Calculated properties

Q: What does r2SCAN+rVV10 give for AgP3S6 (space group No. 13)?
A: The electron effective mass for density of states calculations is 2.6 m₀, the CB effective density of states at 300 K is 1.1e+20 cm⁻³, the spacing of the two lowest CBs is 0.01 eV, the hole eff. mass is 1.3 m₀, the density-of-states mass md* for holes is 2.3 m₀ and the Nv at 300 K is 8.5e+19 cm⁻³.

Q: What does r²SCAN give for body-centered cubic elemental lithium?
A: The mean Li Bader volume is 5.0 Å^3.

Task: estimate the r2SCAN+U result for ZnV3O(PO4)3 (space group No. 4).
Answer: n(Zn 3d) per atom summed over filled states 10, band center ε_3d − E_VBM of occupied Zn states -7.13 eV, n(V 3d) per atom summed over filled states 3.1, band center ε_3d − E_VBM of occupied V states -2.49 eV, n(P 3p) per atom summed over filled states 1.0 and band center ε_3p − E_VBM of occupied P states -7.26 eV

Q: What does r²SCAN give for Rb2ZnGe2O6 (space group C2221)?
A: The n(Ge 4p) per atom summed over filled states is 1.0, the band center ε_4p − E_VBM of occupied Ge states is -3.82 eV, the n(O 2p) per atom summed over filled states is 5.1 and the band center ε_2p − E_VBM of occupied O states is -2.06 eV.

Task: estimate the HSE06 result for Fe3Cr12S20 (space group P-1).
Answer: calculated band gap Eg 0.37 eV

Q: What does r²SCAN give for SrLaPd4Sn2 (space group No. 187)?
A: The Sr 4d partial density of states at the Fermi level per eV per Sr atom is 0.33, the La 5d partial density of states at the Fermi level per eV per La atom is 0.62, the La 4f partial density of states at the Fermi level per eV per La atom is 0.077, the Pd 4d partial density of states at the Fermi level per eV per Pd atom is 0.27, the Sn 5s partial density of states at the Fermi level per eV per Sn atom is 0.031 and the Sn 5p partial density of states at the Fermi level per eV per Sn atom is 0.81.

Q: What does r²SCAN give for Mg2AgAu5 (space group I4/mmm)?
A: The mean atomic volume is 17.3 A^3/atom.

Q: What does HSE06 give for NaTlUBr6 (space group No. 163)?
A: The calculated band gap Eg is 2.82 eV.

Q: What does r2SCAN+rVV10 shifted to the HSE06 gap give for ErYCl3 (space group C2/m)?
A: The real part of the refractive index for E ∥ b at 589 nm is 2.45, the refractive index at 589 nm for light polarized along a is 1.70 and the refractive index at 589 nm normal to the ab plane is 2.66.

Task: estimate the r²SCAN result for Cs2LiH3 (space group No. 63).
Answer: magnitude of the Li quadrupole coupling constant 0.112 MHz and highest nuclear quadrupole resonance frequency of lithium 0.060 MHz

Task: estimate the r2SCAN+rVV10 result for Rb2NiWS4 (space group Fddd).
Answer: electric field gradient (EFG) Vzz at rubidium nuclei -2.57 ×10²¹ V/m², Rb-site field-gradient asymmetry parameter 0.52, magnitude of the Rb quadrupole coupling constant 8.29 MHz, highest nuclear quadrupole resonance frequency of rubidium 4.33 MHz, electric field gradient (EFG) Vzz at nickel nuclei -2.86 ×10²¹ V/m² and Ni-site field-gradient asymmetry parameter 0.05

Task: estimate the r2SCAN+rVV10 result for Sn2SiSe4 (space group No. 14).
Answer: effective hole mass along a direction 14° from the a axis 0.36 m₀, hole effective mass mh* at 14° from the (001) normal 0.57 m₀ and mh* along b 1.2 m₀

Q: What does r2SCAN+U give for EuIr2Ge2 (space group No. 139)?
A: The mean combined spin moment of each Eu atom and the polarization it induces is 7.06 μ_B.

Task: estimate the r²SCAN result for the 193Ir Mössbauer spectrum of CuMg2IrO6 (space group P21/c).
Answer: isomer shift (IS) at the Ir site relative to Ir metal 0.67 mm/s

Task: estimate the HSE06 result for K2AgCu2Cl6 (space group C2/m).
Answer: calculated band gap Eg 0.00 eV

Q: What does r²SCAN give for CoAl3 (space group Pnma)?
A: The electronic density of states at the Fermi level N(EF) is 0.24 per eV per atom.

Q: What does r²SCAN give for Sc4Pd15Bi (space group P4/mmm)?
A: The Sc 3d partial density of states at the Fermi level per eV per Sc atom is 0.31, the Pd 4d partial density of states at the Fermi level per eV per Pd atom is 0.35, the Bi 6s partial density of states at the Fermi level per eV per Bi atom is 0.019 and the Bi 6p partial density of states at the Fermi level per eV per Bi atom is 0.32.

Task: estimate the r²SCAN result for BaPd2InGe (space group P4/nmm).
Answer: Ba 5d partial density of states at the Fermi level per eV per Ba atom 0.60, Pd 4d partial density of states at the Fermi level per eV per Pd atom 0.28, In 5s partial density of states at the Fermi level per eV per In atom 0.051, In 5p partial density of states at the Fermi level per eV per In atom 0.84, Ge 4s partial density of states at the Fermi level per eV per Ge atom 0.052 and Ge 4p partial density of states at the Fermi level per eV per Ge atom 0.75

Task: estimate the r²SCAN result for Y2Rh5B4 (space group Fmmm) (remark: metallic, and in good metals electrons carry most of the heat).
Answer: ratio of bulk modulus to shear modulus 2.07, longitudinal sound velocity 6.31 km/s, vt 3.42 km/s, Debye sound velocity vD 3.81 km/s, Debye temp. 477 K and minimum lattice thermal conductivity 1.3 W/m-K

Q: What does r²SCAN give for Hf2AgN (space group Cmcm)?
A: The N(EF) including spin-orbit coupling is 0.30 per eV per atom.

Task: estimate the r²SCAN result for Ba5SrAg2 (space group No. 71).
Answer: magnetic polarization J 0.001 T

Task: estimate the r2SCAN with spin–orbit coupling result for NaCa2GaCl6 (space group R3).
Answer: VB spin splitting 3 meV and spin splitting of the conduction band 0.00 meV

Task: estimate the HSE06 result for C6H6ClO2PSn (space group No. 2).
Answer: calculated band gap Eg 4.55 eV

Task: estimate the r²SCAN result for GaAlBi (space group P-1).
Answer: volume-specific absorption cross-section σ_abs/V of a small sphere in H₂O (400–700 nm) 7.7 μm²/μm³ and volume-specific absorption cross-section σ_abs/V of a small sphere in H₂O (700–1350 nm) 2.4 μm²/μm³